Computed values

[r2SCAN+U] Co2O(PO4) [C2/c]: elastic stiffness C46 = -6.7 GPa
[r2SCAN meta-GGA] La2PdCu [P21/m]: elastic stiffness C44 = 11.1 GPa, elastic stiffness C55 = 7.9 GPa, elastic stiffness C66 = 16.8 GPa, elastic stiffness C15 = -0.2 GPa, elastic stiffness C25 = 4.2 GPa, elastic stiffness C35 = -1.7 GPa
[r2SCAN+rVV10] Cu2HgSiTe3Se [Cm]: elastic stiffness C46 = -1.1 GPa
[r2SCAN+rVV10] Ba3Bi2O [Pbam]: elastic stiffness C44 = 21.2 GPa, elastic stiffness C55 = 24.8 GPa, elastic stiffness C66 = 18.4 GPa
[r2SCAN meta-GGA] Sc4RhPd2Ag [R-3m]: elastic stiffness C11 = 173 GPa, elastic stiffness C12 = 91.6 GPa, elastic stiffness C13 = 85.9 GPa, elastic stiffness C33 = 172 GPa, elastic stiffness C44 = 43.8 GPa, elastic stiffness C14 = -2.6 GPa
[r2SCAN+U] SrNiTi(PO4)3 [R3]: elastic stiffness C11 = 93.0 GPa, elastic stiffness C12 = -5.6 GPa, elastic stiffness C13 = 44.3 GPa, elastic stiffness C33 = 191 GPa, elastic stiffness C44 = 60.2 GPa, elastic stiffness C14 = -9.4 GPa
[r2SCAN+rVV10] La4BiTe3 [I4/mmm]: elastic stiffness C11 = 149 GPa, elastic stiffness C12 = 13.8 GPa, elastic stiffness C13 = 13.2 GPa, elastic stiffness C33 = 151 GPa, elastic stiffness C44 = 14.2 GPa, elastic stiffness C66 = 14.2 GPa
[r2SCAN+rVV10] C18H17Cl2NO5 [P1]: elastic stiffness C44 = 6.1 GPa, elastic stiffness C55 = 8.1 GPa, elastic stiffness C66 = 5.2 GPa, elastic stiffness C14 = -0.9 GPa, elastic stiffness C15 = 1.0 GPa, elastic stiffness C16 = 0.5 GPa
[r2SCAN+rVV10] Ba4As2O [P21/m]: elastic stiffness C44 = 16.7 GPa, elastic stiffness C55 = 21.9 GPa, elastic stiffness C66 = 8.0 GPa, elastic stiffness C15 = -17.6 GPa, elastic stiffness C25 = 0.0 GPa, elastic stiffness C35 = 2.6 GPa
[r2SCAN meta-GGA] Zr6Co7Al16 [Fm-3m]: elastic stiffness C11 = 252 GPa, elastic stiffness C12 = 80.5 GPa, elastic stiffness C44 = 111 GPa
[r2SCAN+rVV10] VOF3 [P21/c]: elastic stiffness C46 = -0.7 GPa
[r2SCAN meta-GGA] Ba2PdH4 [Pnma]: elastic stiffness C44 = 24.9 GPa, elastic stiffness C55 = 20.3 GPa, elastic stiffness C66 = 24.0 GPa
[r2SCAN meta-GGA] Co2CrIn [Fm-3m]: elastic stiffness C11 = 174 GPa, elastic stiffness C12 = 107 GPa, elastic stiffness C44 = 112 GPa
[r2SCAN meta-GGA] FeNi9Ge2 [P4/mmm]: elastic stiffness C11 = 311 GPa, elastic stiffness C12 = 159 GPa, elastic stiffness C13 = 165 GPa, elastic stiffness C33 = 303 GPa, elastic stiffness C44 = 126 GPa, elastic stiffness C66 = 125 GPa
[r2SCAN meta-GGA] Ba3In2F12 [P4/mbm]: elastic stiffness C11 = 105 GPa, elastic stiffness C12 = 38.0 GPa, elastic stiffness C13 = 47.3 GPa, elastic stiffness C33 = 119 GPa, elastic stiffness C44 = 24.6 GPa, elastic stiffness C66 = 23.6 GPa
[r2SCAN meta-GGA] La2Au3ZnAl4 [P-4m2]: elastic stiffness C11 = 169 GPa, elastic stiffness C12 = 44.7 GPa, elastic stiffness C13 = 78.5 GPa, elastic stiffness C33 = 144 GPa, elastic stiffness C44 = 51.3 GPa, elastic stiffness C66 = 35.7 GPa
[r2SCAN meta-GGA] HoV6Sn6 [P6/mmm]: elastic stiffness C11 = 254 GPa, elastic stiffness C12 = 75.1 GPa, elastic stiffness C13 = 59.9 GPa, elastic stiffness C33 = 268 GPa, elastic stiffness C44 = 80.2 GPa
[r2SCAN+rVV10] CsErSiS4 [P212121]: elastic stiffness C44 = 12.0 GPa, elastic stiffness C55 = 6.7 GPa, elastic stiffness C66 = 17.7 GPa
[r2SCAN meta-GGA] W3CoB4 [Pmm2]: elastic stiffness C44 = 196 GPa, elastic stiffness C55 = 190 GPa, elastic stiffness C66 = 240 GPa
[r2SCAN+rVV10] C8H4N2 [Pmn21]: elastic stiffness C44 = 9.4 GPa, elastic stiffness C55 = 0.3 GPa, elastic stiffness C66 = -0.4 GPa
[r2SCAN meta-GGA] Mn3FeS6 [R-3]: elastic stiffness C11 = 117 GPa, elastic stiffness C12 = 32.1 GPa, elastic stiffness C13 = 27.2 GPa, elastic stiffness C33 = 94.8 GPa, elastic stiffness C44 = 31.4 GPa, elastic stiffness C14 = 2.6 GPa
[r2SCAN meta-GGA] Hf6CO [C2/m]: elastic stiffness C11 = 254 GPa, elastic stiffness C12 = 103 GPa, elastic stiffness C13 = 104 GPa, elastic stiffness C22 = 270 GPa, elastic stiffness C23 = 78.7 GPa, elastic stiffness C33 = 272 GPa
[r2SCAN meta-GGA] TmCu2Ge2 [I4/mmm]: elastic stiffness C11 = 190 GPa, elastic stiffness C12 = 66.7 GPa, elastic stiffness C13 = 80.1 GPa, elastic stiffness C33 = 198 GPa, elastic stiffness C44 = 68.7 GPa, elastic stiffness C66 = 50.0 GPa
[r2SCAN meta-GGA] SrMoO3(HAsO4)·H2O [C2/c]: elastic stiffness C46 = -8.0 GPa